Simulation summary

Within r2SCAN + Landauer transport, Mo at the Σ3 (111)[1-10] symmetric tilt grain boundary (coherent twin) in fcc Ir (substituting for Ir, 5.21 solute atoms per nm²) (remark: this method missed its lab check on pure metals' clean boundaries; may not be converged) is found to have a specific resistance added to the clean boundary's of 0.293 fΩ m², a specific resistance of 0.391 fΩ m², a mean electron reflection probability of 42.6 % and a Landauer conductance per area of 1.089 ×10¹⁵ S/m².
Rh incorporated on the Ga sublattice (RhGa) in Ga7AlAs8 (F-43m) (ordered alloy, Wyckoff position 4a, coordinated by 4 As at an average distance of 2.46 Å) was studied in HSE (remark: a charge may not be stable), where its lowest stable charge equals -2 e.
Within DD-PBE0 on HSE06 geometries, Cl incorporated on the O sublattice complexed with a native O interstitial (Cl_O–O_i) in alpha-Al2O3 (charge 0, spin 1/2, about C1 symmetry, nucleus: O with 3 Al at 1.84 to 1.95 Å and 1 O at 1.86 Å, part of the defect and with the most spin) (remark: this charge is never the stable one) is found to have an isotropic ¹⁷O hyperfine coupling a of -69.6 MHz, an axial ¹⁷O hyperfine coupling b (A∥ = a + 2b) of -86.9 MHz, a quadrupole coupling eQVzz/h of ¹⁷O of -6.21 MHz and a net spin on the atom (in its Voronoi cell) of 0.488 electrons.
Within r2SCAN on r2SCAN+rVV10 geometries, an F atom (bonded to Cl) of intact adsorbed ClF3 on hydroxylated anatase TiO2(001) surface (4.7 terminal OH/nm²) (adsorbed at an areal density of 0.78/nm²) (remark: the real surface's full reconstruction is left out; partly dissociated, with a bond stretched by over 18%) is found to have a Bader charge of F (ground state) of -0.50 e.
Within r²SCAN, a native Zr interstitial (Zr_i) in baddeleyite (ZrO2) (spin state with total moment 0 μB for defect charge +4 and 1 μB for defect charge +3) is found to have a mass-weighted displacement ΔQ between the charge states (+4/+3) of 1.54 amu^½ Å and a largest displacement of an atom between the charge states (+4/+3) of 0.08 Å.
Al incorporated on the Si sublattice complexed with a vacant N site (AlSi–VN) in β-Si3N4 (P6_3/m) (3-fold Si-coordinated N site, mean distance 1.73 Å, total magnetic moment 0 μB for q = 0 and 1 μB for q = -1) was studied in HSE (remark: from an extrapolated curve; such barriers missed their lab check, and real ones can be far lower), where its classical capture barrier from the configuration-coordinate curves (electron capture at charge 0) equals 0.26 eV.
La incorporated on the Hf sublattice complexed with Lu incorporated on the Hf sublattice (LaHf–LuHf) in baddeleyite-type HfO2 (charge state -1, total spin 1/2, approximate point group C1) was studied in HSE (remark: this charge is never the stable one), where its net spin on all the Hf atoms equals -0.02 electrons, its net spin on all the La atoms equals 0.03 electrons, its net spin on all the Lu atoms equals -0.01 electrons and its net spin on all the O atoms equals 0.99 electrons.
SiH(CH3)3* → Si(CH3)3* + H* on Mo(110) precovered with 7.1 CH3/nm² (surface cell area 1.12 nm²) was studied in harmonic transition-state theory on rev-vdW-DF2 (remark: this method missed its lab check on clean surfaces' barriers; may be too fast, as any rise to the separated fragments isn't counted), where its log10 of the forward rate constant in s⁻¹ (200 °C) equals 6.0, its log10 of the forward rate constant in s⁻¹ (300 °C) equals 6.9 and its log10 of the forward rate constant in s⁻¹ (400 °C) equals 7.5.
the gas-phase WH3F3 + AlH3 ligand-exchange product complex before dissociation into WH4F2 and AlH2F (singlet state) was studied in PBE0-D3(BJ)//ωB97X-D3(BJ) (remark: not checked against measurements), where its enthalpy at 298 K relative to the separated reactants equals -254.9 kJ/mol.
Within HSE, As on Ga's site next to B on Ga's site in zinc-blende GaAs (F-43m) (charge +1, spin 1/2, about Cs symmetry, nucleus: As with 3 Ga at 2.46 to 2.47 Å and 1 As at 2.57 Å, 4.5 Å from the atom with the most spin) (remark: the isotropic part lacks core polarization; in a test radical the isotropic part was over 25% off the all-electron value) is found to have an isotropic ⁷⁵As hyperfine coupling a of 226 MHz and an axial ⁷⁵As hyperfine coupling b (A∥ = a + 2b) of 71.2 MHz.
Within HSE, a silicon monovacancy near the interface of Si3N4 with the (001) face of silicon (Δz = 9.3 Å into Si from interface 1, site with coordination 4 (all Si)) (remark: one site in one model; the defect moves or rebonds away from this site; this method missed its lab check) is found to have an isotropic Si-29 hyperfine coupling of the atom with the most spin (charge state -1) of -300.4 MHz.
Within transition-state theory on r2SCAN+rVV10, the reaction SiH4(g) → SiH3* + H* (dissociative adsorption) at the two atoms of one dimer (bare Si and bare Si) on otherwise H-covered 3C-SiC(001)-2×1 (1.52 nm² cell) (remark: this method missed its lab check on barriers) is found to have a log10 of the rate of crossing the barrier in s⁻¹ (from the gas at 1 Torr, per free site, 1100 °C) of 4.1, a log10 of the rate of crossing the barrier in s⁻¹ (from the gas at 1 Torr, per free site, 1350 °C) of 4.0, a log10 of the rate of crossing the barrier in s⁻¹ (from the gas at 1 Torr, per free site, 1600 °C) of 4.0, a log10 of the rate constant of crossing the barrier in s⁻¹ (from the adsorbed state, 1100 °C) of 12.1 and a log10 of the rate constant of crossing the barrier in s⁻¹ (from the adsorbed state, 1350 °C) of 12.1.
Within GGA-PBEsol, tetragonal P42/nmc HfO2 with Y and V substituting 9.38% and 9.38% of the cations, respectively (zero stress, one Hf26Y3V3O64 special quasirandom structure (SQS)) (remark: the same calculation in r2SCAN+rVV10 missed its lab check) is found to have an energy relative to the polar Pca21 phase of -16.0 meV per formula unit.
Within rev-vdW-DF2, CH3 adsorbed on Al-terminated Al3Ta(110) precovered with 3.6 N(CH3)2 per nm² (1.4 nm² cell) is found to have a net Bader charge on the adsorbate of -0.75 e, a work function change on adsorption of 0.15 eV and a highest harmonic wavenumber of the adsorbate of 2994 cm-1.
The reaction PH2* + H* → PH* + H2(g) (elimination from an adsorbed fragment; the group's H leaves with the other site's H) at neighbouring atoms of two dimers in one row (Ge-PH2 and Ge-H) on otherwise H-covered Ge(001)-2×1 (2.56 nm² cell) was studied in HSE06-D3(BJ)//r2SCAN+rVV10 (remark: not checked against measurements; a spin crossing wasn't calculated), where its activation barrier equals 2.12 eV.
Within r²SCAN, In at the Σ9 (111)/(-1-15) asymmetric [1-10] tilt boundary of an fcc Cu bicrystal (solute swapped for a Cu atom 3.4 Å from the plane of the boundary, one per 1.00 nm² of boundary area) (remark: this method missed its lab check) is found to have a segregation energy from a substitutional site in bulk Cu (negative if bound) of -0.28 eV.